Computed values

Q: What does DFT-HSE06 give for cubic Ca6PbO8 (Fm-3m)?
A: The E_f is -2.58 eV atom⁻¹.

Q: What does r2SCAN+rVV10 give for Tb7CoI12 (R-3)?
A: The E_f is -1.42 eV atom⁻¹.